Simulation summary

According to PBE0-D3(BJ)//ωB97X-D3(BJ), gaseous SiI⁻ (triplet, anion of: iodosilylidyne radical) (remark: the singlet is spin-contaminated, so the true gap is probably about twice this) has an E_el(S = 0) − E_el(S = 1) of 0.22 eV.
At the ωB97M-V//ωB97X-D3(BJ) level, gaseous Sn(hmds)⁻ (triplet, anion of: (bis(trimethylsilyl)amido)tin) (remark: the singlet is spin-contaminated, so the true gap is probably about twice this) shows an E_el(S = 0) − E_el(S = 1) of 0.17 eV.
According to PBE0-D3(BJ)//ωB97X-D3(BJ), gaseous ZrF⁺ (triplet, cation of: zirconium monofluoride) (remark: the singlet is spin-contaminated, so the true gap is probably about twice this) has an E_el(S = 0) − E_el(S = 1) of 0.22 eV.
At the ωB97M-V//ωB97X-D3(BJ) level, gaseous Zr(OH)2 (name: dihydroxozirconium) (remark: the singlet is spin-contaminated, so the true gap may differ much; a ground state's spin is unsure) shows an E_el(S = 0) − E_el(S = 1) of -0.05 eV.
According to PBE0-D3(BJ)//ωB97X-D3(BJ), gaseous Rh(NH3)⁻ (triplet, anion of: amminerhodium) (remark: the singlet is spin-contaminated, so the true gap is probably about twice this; more diffuse functions might bind the anion more; the ion is at best metastable) has an E_el(S = 0) − E_el(S = 1) of 0.39 eV.
According to B2GP-PLYP-D3(BJ)//ωB97X-D3(BJ), gaseous Ti(NEt2)2 (name: bis(diethylamido)titanium) (remark: the singlet is spin-contaminated, so the true gap is probably about twice this) has an E_el(S = 0) − E_el(S = 1) of 0.39 eV.
According to ωB97M-V//ωB97X-D3(BJ), gaseous V(O)H2⁺ (triplet, rearranged, cation of: dihydridooxovanadium) (remark: the singlet is spin-contaminated, so the true gap is probably about twice this) has an E_el(S = 0) − E_el(S = 1) of 0.39 eV.
According to B2GP-PLYP-D3(BJ)//ωB97X-D3(BJ), gaseous Ni(EtCp)F (name: (ethylcyclopentadienyl)fluoronickel) (remark: the singlet is spin-contaminated, so the true gap is probably about twice this) has an E_el(S = 0) − E_el(S = 1) of 0.55 eV.
At the B2GP-PLYP-D3(BJ)//ωB97X-D3(BJ) level, gaseous Hf(OH)⁻ (triplet, anion of: hydroxohafnium) (remark: the singlet is spin-contaminated, so the true gap is probably about twice this; more diffuse functions might bind the anion more; the ion is at best metastable) shows an E_el(S = 0) − E_el(S = 1) of 0.10 eV.
According to r²SCAN-D4//ωB97X-D3(BJ), gaseous Zr(OMe)⁺ (triplet, cation of: methoxozirconium) (remark: the singlet is spin-contaminated, so the true gap is probably about twice this) has an E_el(S = 0) − E_el(S = 1) of 0.21 eV.
According to r²SCAN-D4//ωB97X-D3(BJ), gaseous TiI⁻ (triplet, anion of: titanium monoiodide) (remark: the singlet is spin-contaminated, so the true gap is probably about twice this) has an E_el(S = 0) − E_el(S = 1) of 0.54 eV.
At the ωB97M-V//ωB97X-D3(BJ) level, gaseous TiEt⁺ (triplet, rearranged, cation of: ethyltitanium) (remark: the singlet is spin-contaminated, so the true gap is probably about twice this) shows an E_el(S = 0) − E_el(S = 1) of 0.43 eV.